Computed values

[r2SCAN meta-GGA] orthorhombic MgPb2 (Pnma): calculated bandgap = 0.00 eV
[PET-OMat-S (machine-learned potential)] orthorhombic Mg4NiRhFe2Sb4 (I222): enthalpy of formation = -0.27 eV per atom
[PET-OMAD-S (machine-learned potential)] orthorhombic LuScNb2Si2 (Pmma) (remark: doubtful: the cells may differ in a second way, such as a distortion that only some of them made, so their differences needn't come from the stated change): total energy with respect to the P4mm-ordered phase = -0.684 meV/atom
[DFT (PBEsol)] orthorhombic CdPb2ZnO4 (Imm2): cell volume per atom = 18.5 Å^3/atom
[DFT (PBEsol)] trigonal Pb2BO3Br (P321): elastic stiffness c13 = 15.23 GPa, elastic stiffness c33 = 37.22 GPa, elastic stiffness c44 = 13.22 GPa, Poisson's ratio from the Hill-averaged bulk and shear moduli = 0.300, vL (polycrystal) = 2.865 km/s, aggregate shear-wave velocity VS = 1.531 km/s
[DFT (PBEsol)] orthorhombic CoCu2O3 (Cmmm) (remark: not the ground state; doubtful): spin polarization near EF = -19.45 %
[vdW-DF-C09] trigonal In4NPAs2 (P3m1) (remark: doubtful: it includes the strain energy of another functional's geometry): enthalpy of formation = -0.03 eV per atom
[r2SCAN+rVV10] monoclinic Si4H8N2S2 (C2/c): crystallographic density Dx = 1.601 g/cm^3, ⟨dNN⟩ = 1.563 Å, cell length a = 14.87 Å, b = 4.765 Å, cell parameter along the c axis = 12.72 Å, ∠(a, c) of the conventional cell = 102.0 deg
[HSE06 hybrid DFT] LaMnNP (P4/nmm), spins ferromagnetic (remark: doubtful): cell volume per atom = 14.9 Å^3/atom
[vdW-DF] trigonal CaPAsO6 (P312): effective mass of electrons = 0.60 m₀
[r2SCAN+D3(BJ)-ATM+SOC] Li3MgRu4Zn4 (Cm): enthalpy of formation = 0.02 eV per atom
[DFT (PBEsol)] tetragonal WCo2Ni (P4/mmm), -1.2% [001] uniaxial strain: cell volume per atom = 11.2 Å^3/atom